Simulation summary

Bi substituting for Sb in Ba2Mg4Sn3Sb (space group P-4m2) (1 in 4) was studied in rev-vdW-DF2 (remark: doubtful: it includes the strain energy of another functional's geometry), where its energy of substitution equals 0.15 eV.

A neutral Ti vacancy (next to 7 Co and 7 Ti) in Ti4Co3 (space group R-3) (28-atom cell) was studied in PBEsol, where its D(E) averaged from about 0.4 eV below to about 0.4 eV above E_F equals 1.153 states/eV per atom, its near-E_F spin polarization equals 11.54 %, its total spin moment m_s of the cell equals 5.4 Bohr magnetons and its largest atomic spin magnetic moment equals 0.548 Bohr magnetons.

TiTa4W5 (space group P4/mmm) was studied in PET-MAD-S 1.6 (machine-learned potential), where its formation energy per atom equals -0.07 eV atom⁻¹.

Substitutional N on the Ni site (site 1 of 2) in SrNi4O8 (space group R-3m) (25% N) was studied in PBEsol, where its D(E) averaged from about 0.4 eV below to about 0.4 eV above E_F equals 0.418 states/eV per atom, its near-E_F spin polarization equals 33.22 %, its total spin moment m_s of the cell equals 3 Bohr magnetons and its largest atomic spin magnetic moment equals 1.597 Bohr magnetons.

Within HSE06, NbRu5Al4 (space group P4/mmm) is found to have a computed band gap of 0.00 eV.

Within HSE12, a (111) film of Cr2Pt6B (about 14 Å thick (on the ordered crystal's own axes), with Mo for the outermost Cr) is found to have a work function φ of 5.42 eV.

Within optB86b-vdW, CuCo3Al2 (space group P4/mmm) is found to have a total magnetic moment per atom of 0.13 μ_B/atom.

BaMgAu (101) (space group P4/nmm) (4.0 Å film) was studied in r2SCAN, where its work function φ equals 3.05 eV.